DFT results

r2SCAN predicts that Pd12Te5 (palladium telluride) (I4/m, tetragonal) has a calculated electronic band gap of 0.0 eV.
r2SCAN gives Hf3Ni2PtSn3 intermetallic (Imm2, orthorhombic) a crystal density of 11.32 g/cc, an E_compound − E_competing phases of 15 meV/atom and a cohesive energy (E_coh) of 5.67 eV/atom.